First-principles data

low quartz (silicon dioxide), point defect Fe_{Si}, charge +1, spin 3/2, about C2 symmetry, nucleus: O with 2 Si at 1.60 to 1.63 Å, 3.5 Å from the atom with the most spin, mean of 2 alike / r2SCAN on HSE06 geometries (remark: in a test radical the isotropic part was over 25% off the all-electron value) / ¹⁷O A_iso: -1.26 MHz / anisotropic ¹⁷O hyperfine coupling constant b (A∥ = a + 2b): -0.42 MHz
monoclinic InGaZnO₄ (indium gallium zinc oxide) [P2/m, #10], (N_{O} + Sn_{Ga}) complex, Ga and Zn ordered in rows, charge +1, spin 1/2, on the O site with 2 Ga and 2 Zn at a mean 2.03 Å, about C1 symmetry, nucleus: O with 2 Ga at 1.88 to 2.23 Å and 2 Zn at 1.95 to 1.99 Å, 2.72 Å from the atom with the most spin / PBEsol on HSE06 geometries / ¹⁷O A_iso: -13.7 MHz / anisotropic ¹⁷O hyperfine coupling constant b (A∥ = a + 2b): -10.3 MHz / ¹⁷O C_Q: 3.09 MHz / spin density integrated over the atom's Voronoi cell: 0.061 electrons
wurtzite zinc(II) oxide [P6₃mc, #186], point defect N_{O}, charge 0, spin 1/2, about Cs symmetry, nucleus: O with 4 Zn at 1.96 to 1.98 Å, 3.27 Å from the atom with the most spin, mean of 2 alike / HSE (remark: its structure isn't quite that of the measured centre) / ¹⁷O A_iso: 1.14 MHz / anisotropic ¹⁷O hyperfine coupling constant b (A∥ = a + 2b): -1.16 MHz / ¹⁷O C_Q: -0.27 MHz / η: 0.79 / spin density integrated over the atom's Voronoi cell: 0.004 electrons / p contribution to the site's PAW-sphere spin magnetisation: 0.004 electrons
monoclinic hafnium dioxide [P2₁/c, #14], point defect Cr_{Hf}, charge +2, spin 1, about C1 symmetry, nucleus: O with 3 Hf at 2.15 to 2.20 Å and 1 O at 2.38 Å, 2.96 Å from the atom with the most spin / DD-PBE0 on HSE06 geometries (remark: a lower, rearranged state exists) / ¹⁷O A_iso: -24.2 MHz / anisotropic ¹⁷O hyperfine coupling constant b (A∥ = a + 2b): -60.0 MHz / ¹⁷O C_Q: -12.5 MHz / spin density integrated over the atom's Voronoi cell: 0.768 electrons
rutile germanium oxide [P4₂/mnm, #136], (V_{Ge} + V_{O}) complex, charge -1, spin 1/2, about Cs symmetry, nucleus: O with 3 Ge at 1.87 to 1.92 Å, 2.65 Å from the atom with the most spin, mean of 2 alike / PBEsol on HSE06 geometries / ¹⁷O A_iso: -0.53 MHz / anisotropic ¹⁷O hyperfine coupling constant b (A∥ = a + 2b): -5.11 MHz / ¹⁷O C_Q: 7.07 MHz / spin density integrated over the atom's Voronoi cell: 0.029 electrons
monoclinic zirconium oxide, point defect Cl_{O}, charge +2, spin 1/2, on the O site with 3 Zr at a mean 2.09 Å, about C1 symmetry, nucleus: O with 3 Zr at 2.15 to 2.33 Å and 1 Cl at 2.40 Å, with the most spin / PBEsol on HSE06 geometries (remark: this charge is never the stable one) / ¹⁷O A_iso: -23.8 MHz / anisotropic ¹⁷O hyperfine coupling constant b (A∥ = a + 2b): -82.1 MHz / ¹⁷O C_Q: -8.33 MHz / spin density integrated over the atom's Voronoi cell: 0.534 electrons
alpha-aluminium oxide, point defect Ga_{Al}, charge -1, spin 1/2, about C3 symmetry, nucleus: O with 4 Al at 1.86 to 1.99 Å, 3.2 Å from the atom with the most spin, mean of 3 alike / DD-PBE0 on HSE06 geometries (remark: this charge is never the stable one) / ¹⁷O A_iso: -7.46 MHz / anisotropic ¹⁷O hyperfine coupling constant b (A∥ = a + 2b): -0.62 MHz / ¹⁷O C_Q: 2.30 MHz / spin density integrated over the atom's Voronoi cell: 0.008 electrons
rutile TiO2 [P42/mnm], Al on Ti's site next to a vacancy of O, charge +2, spin 1/2, about C1 symmetry, nucleus: O with 1 Al at 1.92 Å and 2 Ti at 2.18 to 2.20 Å, with the most spin / PBEsol on HSE06 geometries / ¹⁷O A_iso: -24.8 MHz / anisotropic ¹⁷O hyperfine coupling constant b (A∥ = a + 2b): -87.4 MHz / ¹⁷O C_Q: -7.76 MHz / spin density integrated over the atom's Voronoi cell: 0.599 electrons